Simulation summary

monoclinic Cu2 Mn1 O6 Ti1 (#11) | r2SCAN+U | largest atomic moment 2.67 μB | magnetisation 0.00 T | lead of parallel spins over the best other order -16 meV per magnetic atom
tetragonal Bi2 Lu1 V1 (#107), no spin | r2SCAN+rVV10 | volume 26 Å³ per atom
trigonal Mo2 O5 Zn1 (#156) | r2SCAN+U | largest atomic moment 1.14 μB | magnetisation 0.00 T | lead of parallel spins over the best other order -5 meV per magnetic atom
tetragonal Al1 O6 Sb1 Si1 (#102) | r2SCAN+rVV10 | net moment 0.0 μB per atom
orthorhombic Al1 Si1 (#51) | r2SCAN | volume 18 Å³ per atom
(201) tetragonal Al5 Mn2 surface (#127) | r2SCAN | work function 4.3 eV
rhombohedral Mg1 O6 Sc1 Y1 Zr1 (#146) | r2SCAN | bulk modulus 152 GPa
triclinic B1 Ga2 (#2) | r2SCAN | density 5.23 g/cm³ | energy above competing phases 86 meV/atom | cohesive energy 3.87 eV/atom | states at Fermi level 0.19 per eV per atom
tetragonal Be1 Cl4 Li2 (#112) | r2SCAN0 | volume 27 Å³ per atom
triclinic Ba1 Rh2 S6 Si1 (#2) | r2SCAN | energy of formation -1.0 eV per atom
InAlSn3N4 (Pm) | r2SCAN+rVV10 | density 5.49 g/cm³ | energy above competing phases 73 meV/atom | cohesive energy 4.34 eV/atom | states at Fermi level 0.14 per eV per atom
CuFeRh2O5 (Cmc21) | r2SCAN+U | shear modulus 37 GPa | Young's modulus 102 GPa
orthorhombic Cs1 K1 Se1 (#62) | HSE06 | computed least direct gap 3.06 eV
Ag2PdAl (F-43m) | r2SCAN | density 9.17 g/cm³ | energy above competing phases 201 meV/atom | cohesive energy 3.62 eV/atom | states at Fermi level 0.30 per eV per atom
NaLiS (P-62m) | r2SCAN+rVV10 | density 2.02 g/cm³ | energy above competing phases 40 meV/atom | cohesive energy 3.31 eV/atom
trigonal Cr1 N3 Sc2 (#164) | r2SCAN | largest atomic moment 2.33 μB | magnetisation 0.00 T | lead of parallel spins over the best other order -124 meV per magnetic atom
orthorhombic Ba1 O2 Pd1 (#62) | G₀W₀@r2SCAN, before the exciton | computed band gap by G0W0, before the exciton 3.32 eV
tetragonal Co5 Fe2 Ga1 (#123) | PBEsol | bulk modulus 215 GPa
Nb2MoO7 (C2/m) | r2SCAN+rVV10 (remark: the magnetic order is undecided) | net moment 0.1 μB per atom
TiGeO2 (Pmmn) | r2SCAN+U (remark: the magnetic order is undecided) | largest atomic moment 0.67 μB | magnetisation 0.00 T | size of the spin polarisation at Fermi level 0.00 % | lead of parallel spins over the best other order -4 meV per magnetic atom
rhombohedral Ca1 F6 Rh1 (#148) | HSE06 (remark: the magnetic order is undecided) | net moment 0.1 μB per atom
LiCu5Al6Te12 (P2221) | r2SCAN | bulk modulus 51 GPa
orthorhombic Li2 Si1 Te4 Tl2 (#72) | r2SCAN+rVV10 | energy of formation -0.6 eV per atom
tetragonal As1 Fe1 O1 Sr1 (#129) | r2SCAN | net moment 0.1 μB per atom
CoSO3·5H2O (P1) | r2SCAN+rVV10 (remark: the magnetic order is undecided) | largest atomic moment 2.59 μB | magnetisation 0.22 T | lead of parallel spins over the best other order 0.0 meV per magnetic atom
monoclinic N3 Sr4 Zn1 (#10), no spin | r2SCAN | density 4.02 g/cm³ | cohesive energy 3.55 eV/atom | states at Fermi level 0.121 per eV per atom
monoclinic Ca1 Mo1 O5 Sr1 (#14) | r2SCAN | computed least direct gap 3.07 eV
orthorhombic Mn1 N2 Sc1 (#59) | r2SCAN | density 5.12 g/cm³ | energy above competing phases 54 meV/atom | cohesive energy 5.54 eV/atom
orthorhombic Ge3 O8 Si1 (#65) | AFQMC on the volume (with the RPA's size correction and r2SCAN's curve) | volume by AFQMC 8.92 Å³ per atom | bulk modulus by AFQMC 257 GPa
triclinic Fe9 O16 Ti3 (#1), transition: Curie | HSE06 fit to orders | mean-field Curie temperature by the fit to orders in HSE06 475 K | Curie-Weiss temperature by the fit to orders in HSE06 -178 K | magnon bandwidth by the fit to orders in HSE06 104 meV | spin-wave stiffness by the fit to orders in HSE06 65 meV Å²
monoclinic Cr2 Ni2 Se5 (#12) | r2SCAN+rVV10 | energy of formation -0.6 eV per atom
orthorhombic Ca5 Co1 Li1 N2 Pd3 (#25) | r2SCAN | energy of formation -0.7 eV per atom